Calculated properties

| Compound | Symmetry | System | lab value | Method | Remark | Result |
|---|---|---|---|---|---|---|
| scheelite-type LuVO4 | I41/a | - | - | HSE06 hybrid DFT | - | onset of strong absorption (10 per μm) 4.645 eV; reflectance at 589 nm 15.13 %; refractive index at 589 nm 2.273; extinction coefficient at 589 nm 0.000; refractive index at 193 nm 2.292; extinction coefficient at 193 nm 1.098 |
| Pb4HgO5 | I4/m | - | - | MS-PBEl | - | onset of strong absorption (10 per μm) 1.583 eV; reflectance at 589 nm 36.82 %; refractive index at 589 nm 3.721; extinction coefficient at 589 nm 1.126; refractive index at 193 nm 1.815; extinction coefficient at 193 nm 1.734 |
| orthorhombic SiS2 | Ibam | - | - | r2SCAN+D3(BJ) | - | onset of strong absorption (10 per μm) 4.457 eV; reflectance at 589 nm 14.41 %; refractive index at 589 nm 2.224; extinction coefficient at 589 nm 0.000; refractive index at 193 nm 2.590; extinction coefficient at 193 nm 1.247 |
| Sr4TaSbN2O6 | Amm2 | - | - | DFT (PBEsol) | - | onset of strong absorption (10 per μm) 4.098 eV; reflectance at 589 nm 16.27 %; refractive index at 589 nm 2.352; extinction coefficient at 589 nm 0.000; refractive index at 193 nm 2.001; extinction coefficient at 193 nm 1.009 |
| Ba3SnF2 | Cmcm | at p = 1 GPa | - | HSE06 hybrid DFT | - | onset of strong absorption (10 per μm) 1.503 eV; reflectance at 589 nm 37.81 %; refractive index at 589 nm 3.156; extinction coefficient at 589 nm 1.740; refractive index at 193 nm 0.753; extinction coefficient at 193 nm 0.999 |
| KOsF6 | R-3 | - | - | r2SCAN meta-GGA | - | onset of strong absorption (10 per μm) 4.499 eV; reflectance at 589 nm 6.965 %; refractive index at 589 nm 1.717; extinction coefficient at 589 nm 0.000; refractive index at 193 nm 1.430; extinction coefficient at 193 nm 0.171 |
| BeMnS2 | I-42d | at 3 GPa | - | r2SCAN meta-GGA | - | onset of strong absorption (10 per μm) 2.974 eV; reflectance at 589 nm 20.88 %; refractive index at 589 nm 2.683; extinction coefficient at 589 nm 0.000; refractive index at 193 nm 2.422; extinction coefficient at 193 nm 1.360 |
| LiLuCl4 | I4_1/a | - | - | r2SCAN meta-GGA | - | onset of strong absorption (10 per μm) 5.660 eV; reflectance at 589 nm 9.954 %; refractive index at 589 nm 1.922; extinction coefficient at 589 nm 0.000; refractive index at 193 nm 2.638; extinction coefficient at 193 nm 0.434 |
| Ag2ZnSnSTe3 | Cm | -1% biaxial strain parallel to (001) | - | r2SCAN meta-GGA | doubtful: so small a gap may close between the k-points | onset of strong absorption (10 per μm) 1.636 eV; reflectance at 589 nm 27.83 %; refractive index at 589 nm 3.038; extinction coefficient at 589 nm 0.729; refractive index at 193 nm 1.681; extinction coefficient at 193 nm 2.088 |
| monoclinic Ba2BiTaO6 | - | +1.5% strain along the [001] axis, no transverse cell relaxation | - | TASK | - | onset of strong absorption (10 per μm) 4.297 eV; reflectance at 589 nm 13.57 %; refractive index at 589 nm 2.167; extinction coefficient at 589 nm 0.000; refractive index at 193 nm 2.538; extinction coefficient at 193 nm 1.417 |
| YLuCd2P2O2 | P2/m | - | - | HSE06 hybrid DFT | - | onset of strong absorption (10 per μm) 3.233 eV; reflectance at 589 nm 25.68 %; refractive index at 589 nm 3.055; extinction coefficient at 589 nm 0.016; refractive index at 193 nm 1.437; extinction coefficient at 193 nm 2.267 |
| HP-clinoenstatite MgSiO3 | - | ε_biax = +2% in the (100) plane, all other strains zero | unstrained MgSiO3 (clinoenstatite, P21/c): refractive index 1.66 (at 589 nm) | r2SCAN meta-GGA | - | onset of strong absorption (10 per μm) 7.113 eV; reflectance at 589 nm 6.094 %; refractive index at 589 nm 1.656; extinction coefficient at 589 nm 0.000; refractive index at 193 nm 1.888; extinction coefficient at 193 nm 0.062 |
| KInC2O6 | R-3 | - | - | HSE06 hybrid DFT | - | onset of strong absorption (10 per μm) 6.519 eV; reflectance at 589 nm 5.362 %; refractive index at 589 nm 1.603; extinction coefficient at 589 nm 0.000; refractive index at 193 nm 2.005; extinction coefficient at 193 nm 0.057 |
| Ba2Y2O5 | P2_1/c | - | - | HSE06 hybrid DFT | doubtful: the cell's symmetry or starting geometry may have kept it from a lower structure | onset of strong absorption (10 per μm) 5.855 eV; reflectance at 589 nm 7.339 %; refractive index at 589 nm 1.743; refractive index at 193 nm 2.299; extinction coefficient at 193 nm 0.389 |
| Mg2BiSbO6 | R-3 | - | - | B3PW91 | - | onset of strong absorption (10 per μm) 4.725 eV; reflectance at 589 nm 11.46 %; refractive index at 589 nm 2.024; extinction coefficient at 589 nm 0.000; refractive index at 193 nm 2.759; extinction coefficient at 193 nm 0.844 |
| SnPbSeTe | P4/nmm | - | - | TASK | - | onset of strong absorption (10 per μm) 1.165 eV; reflectance at 589 nm 52.98 %; refractive index at 589 nm 4.173; extinction coefficient at 589 nm 2.956; refractive index at 193 nm 0.790; extinction coefficient at 193 nm 1.508 |